Si substituting for O (Si_O) in alpha-alumina (relaxed off-site Si, interstitial–vacancy-like configuration, defect charge +4) was studied in PBEsol, where its Si–O distance for the 2 nearest O atoms among the neighbors of Si and of its initial site equals 1.65 Å, its longitudinal force constant between Si and each of the 2 nearest O atoms neighboring it or its starting site equals 24.1 eV/Å², its Si–Al distance for the 2 nearest Al atoms among the neighbors of Si and of its initial site equals 2.72 Å, its longitudinal force constant between Si and each of the 2 nearest Al atoms neighboring it or its starting site equals 3.5 eV/Å², its interatomic distance between Si and the 3rd through 4th nearest of the aluminum atoms neighboring it or its unrelaxed position equals 2.95 Å and its Si–Al bond-stretching force constant (3rd to 4th closest Al atoms among the neighbours of Si and of its original site) equals 3.5 eV/Å².